DFT results

MACE-MPA-0 (machine-learned potential) gives LaIr3Ni2 (P6/mmm) a C44 of 83.96 GPa, a Voigt-Reuss-Hill Poisson ratio ν_VRH of 0.317, a speed of sound (longitudinal, polycrystalline) of 4.544 km/s, an isotropic aggregate V_S of 2.354 km/s and a Debye temperature derived from elastic moduli of 307.1 K.